Computed values

1. Ag₂AlBSe₄ (space group I4̄): r2SCAN VRH shear modulus G 17.84 GPa, isotropic Young's modulus in the Voigt–Reuss–Hill (VRH) scheme 49.27 GPa, elastic stiffness c11 94.65 GPa, elastic stiffness c12 57.84 GPa, elastic stiffness c13 59.21 GPa
2. YAgGa₂Al (space group I4̄m2): PET-OMat-S (machine-learned potential) VRH shear modulus G 42.77 GPa, isotropic Young's modulus in the Voigt–Reuss–Hill (VRH) scheme 108.8 GPa, elastic stiffness c11 124.9 GPa, elastic stiffness c12 48.24 GPa, elastic stiffness c13 55.73 GPa, elastic stiffness c33 153.8 GPa
3. HgZn₅Te₆ (space group C222): PET-MAD-S 1.6 (machine-learned potential) VRH shear modulus G 21.44 GPa, isotropic Young's modulus in the Voigt–Reuss–Hill (VRH) scheme 55.61 GPa, Poisson's ratio (Hill) 0.297, polycrystalline longitudinal sound velocity 3.502 km s⁻¹, speed of sound (shear waves, polycrystal) 1.883 km s⁻¹, elastic-constant Debye temperature T_D 202.4 K
4. Ga₃Al₃As₂Sb₄ (space group P3m1): PBEsol VRH shear modulus G 30.04 GPa, isotropic Young's modulus in the Voigt–Reuss–Hill (VRH) scheme 76.44 GPa, elastic stiffness c11 97.67 GPa, elastic stiffness c12 38.75 GPa, elastic stiffness c13 27.28 GPa, elastic stiffness c33 122.5 GPa
5. Ti₂Ru₂CN (space group Imm2): PET-OMAD-S (machine-learned potential) VRH shear modulus G 96.81 GPa, isotropic Young's modulus in the Voigt–Reuss–Hill (VRH) scheme 249.4 GPa, Poisson's ratio (Hill) 0.288, polycrystalline longitudinal sound velocity 6.511 km s⁻¹, speed of sound (shear waves, polycrystal) 3.551 km s⁻¹, elastic-constant Debye temperature T_D 519.8 K
6. Re₂S₂TeSe (space group Imm2): MACE-MPA-0 (machine-learned potential) VRH shear modulus G 41.64 GPa, isotropic Young's modulus in the Voigt–Reuss–Hill (VRH) scheme 107.2 GPa, maximum zone-centre vibrational frequency of the computational cell 434.6 1/cm, energy relative to the composition-weighted average of ReSTe and ReSSe in their F4̄3m forms 5.563 meV atom⁻¹, Poisson's ratio (Hill) 0.288, polycrystalline longitudinal sound velocity 4.021 km s⁻¹
7. HfW₅Ga₂ (space group P4̄m2): PBEsol VRH shear modulus G 118.4 GPa, isotropic Young's modulus in the Voigt–Reuss–Hill (VRH) scheme 305.4 GPa, elastic stiffness c11 479.7 GPa, elastic stiffness c12 127.5 GPa, elastic stiffness c13 133.4 GPa, elastic stiffness c33 429.2 GPa
8. VWTiRu (space group F-43m): PET-OMAD-S (machine-learned potential) VRH shear modulus G 84.58 GPa, isotropic Young's modulus in the Voigt–Reuss–Hill (VRH) scheme 225.5 GPa, elastic stiffness c11 355.8 GPa, elastic stiffness c12 159.8 GPa, elastic stiffness c44 76.65 GPa, Poisson's ratio (Hill) 0.333
9. MoSn2S6 (space group R-3): r2SCAN+rVV10 VRH shear modulus G 25.46 GPa, isotropic Young's modulus in the Voigt–Reuss–Hill (VRH) scheme 62.84 GPa, elastic stiffness c11 144.0 GPa, elastic stiffness c12 37.92 GPa, elastic stiffness c13 14.73 GPa, elastic stiffness c33 31.22 GPa
10. La₆IrO₁₂ (space group R3̄): PBEsol VRH shear modulus G 52.23 GPa, isotropic Young's modulus in the Voigt–Reuss–Hill (VRH) scheme 138.4 GPa, elastic stiffness c11 200.8 GPa, elastic stiffness c12 105.2 GPa, elastic stiffness c13 90.59 GPa, elastic stiffness c33 210.5 GPa
11. Li₆NCl₃ (space group P3̄m1): MACE-MPA-0 (machine-learned potential) VRH shear modulus G 23.18 GPa, isotropic Young's modulus in the Voigt–Reuss–Hill (VRH) scheme 56.59 GPa, elastic stiffness c11 76.62 GPa, elastic stiffness c12 21.06 GPa, elastic stiffness c13 10.40 GPa, elastic stiffness c33 68.50 GPa
12. RbCsZn₂As₂ (space group P3̄m1): SevenNet-l3i5 (machine-learned potential) VRH shear modulus G 14.82 GPa, isotropic Young's modulus in the Voigt–Reuss–Hill (VRH) scheme 36.48 GPa, elastic stiffness c11 68.09 GPa, elastic stiffness c12 22.09 GPa, elastic stiffness c13 6.79 GPa, elastic stiffness c33 25.30 GPa
13. Cd₃HgS₂Te₂ (space group P3m1): PBEsol VRH shear modulus G 14.07 GPa, isotropic Young's modulus in the Voigt–Reuss–Hill (VRH) scheme 38.45 GPa, elastic stiffness c11 67.72 GPa, elastic stiffness c12 40.19 GPa, elastic stiffness c13 34.27 GPa, elastic stiffness c33 80.52 GPa
14. InAlO2 (space group P63/mmc): vdW-DF2 VRH shear modulus G 68.90 GPa, isotropic Young's modulus in the Voigt–Reuss–Hill (VRH) scheme 170.7 GPa, elastic stiffness c11 225.8 GPa, elastic stiffness c12 80.89 GPa, elastic stiffness c13 9.84 GPa, elastic stiffness c33 329.0 GPa
15. ordered Zn₀.₅Hg₀.₅Se (space group Cm): Stillinger-Weber (force field) VRH shear modulus G 22.47 GPa, isotropic Young's modulus in the Voigt–Reuss–Hill (VRH) scheme 59.75 GPa, maximum zone-centre vibrational frequency of the computational cell 318.2 1/cm, Poisson's ratio (Hill) 0.329, polycrystalline longitudinal sound velocity 3.564 km s⁻¹, speed of sound (shear waves, polycrystal) 1.798 km s⁻¹
16. Ba₂PdPtTe₂ (space group Pc): SevenNet-l3i5 (machine-learned potential) VRH shear modulus G 20.11 GPa, isotropic Young's modulus in the Voigt–Reuss–Hill (VRH) scheme 54.30 GPa, maximum zone-centre vibrational frequency of the computational cell 135.0 1/cm, energy relative to the composition-weighted average of BaPdTe and BaPtTe in their I41md forms 7.715 meV atom⁻¹, Poisson's ratio (Hill) 0.350, polycrystalline longitudinal sound velocity 3.385 km s⁻¹
17. Sn₂CdS₂Se (space group P3m1): PBEsol VRH shear modulus G 25.24 GPa, isotropic Young's modulus in the Voigt–Reuss–Hill (VRH) scheme 67.00 GPa, elastic stiffness c11 101.0 GPa, elastic stiffness c12 48.06 GPa, elastic stiffness c13 50.99 GPa, elastic stiffness c33 81.82 GPa
18. Pd₄Ni (space group I4/mmm): MEAM (force field) VRH shear modulus G 55.59 GPa, isotropic Young's modulus in the Voigt–Reuss–Hill (VRH) scheme 152.1 GPa, elastic stiffness c11 287.7 GPa, elastic stiffness c12 126.3 GPa, elastic stiffness c13 168.1 GPa, elastic stiffness c33 229.9 GPa
19. AgCuIn₂Te₄ (space group I4̄2m): PET-OMat-S (machine-learned potential) VRH shear modulus G 15.39 GPa, isotropic Young's modulus in the Voigt–Reuss–Hill (VRH) scheme 40.90 GPa, elastic stiffness c11 52.76 GPa, elastic stiffness c12 34.22 GPa, elastic stiffness c13 33.35 GPa, elastic stiffness c33 50.88 GPa
20. Ca₃InO (space group Pm3̄m): SevenNet-0 (machine-learned potential) VRH shear modulus G 30.18 GPa, isotropic Young's modulus in the Voigt–Reuss–Hill (VRH) scheme 75.75 GPa, elastic stiffness c11 82.44 GPa, elastic stiffness c12 36.04 GPa, elastic stiffness c44 35.99 GPa, Poisson's ratio (Hill) 0.255
21. InGaSb2 (space group P4/nmm): PET-OMAD-S (machine-learned potential) (remark: doubtful: the cell is unstable against strain in DFT) VRH shear modulus G 16.07 GPa, isotropic Young's modulus in the Voigt–Reuss–Hill (VRH) scheme 43.23 GPa, elastic stiffness c11 61.05 GPa, elastic stiffness c12 42.21 GPa, elastic stiffness c13 31.79 GPa, elastic stiffness c33 85.57 GPa
22. LuZnAl (space group Imma): PBEsol VRH shear modulus G 57.02 GPa, isotropic Young's modulus in the Voigt–Reuss–Hill (VRH) scheme 140.1 GPa, direction-averaged Drude plasma frequency 5.069 eV, ρ × λ (directional average) 11.39 10⁻¹⁶ Ω m², Poisson's ratio (Hill) 0.229, polycrystalline longitudinal sound velocity 4.449 km s⁻¹
23. ZrWFe₂ (space group P4/mmm): EAM (force field) VRH shear modulus G 85.73 GPa, isotropic Young's modulus in the Voigt–Reuss–Hill (VRH) scheme 223.2 GPa, elastic stiffness c11 292.3 GPa, elastic stiffness c12 155.8 GPa, elastic stiffness c13 142.3 GPa, elastic stiffness c33 239.0 GPa
24. Ag₃ScIn₂Se₆ (space group C2/m): PET-OMat-S (machine-learned potential) VRH shear modulus G 9.60 GPa, isotropic Young's modulus in the Voigt–Reuss–Hill (VRH) scheme 26.82 GPa, maximum zone-centre vibrational frequency of the computational cell 251.1 1/cm, energy relative to the composition-weighted average of AgScSe₂ and AgInSe₂ in their R3̄m forms 13.62 meV atom⁻¹, Poisson's ratio (Hill) 0.397, polycrystalline longitudinal sound velocity 3.274 km s⁻¹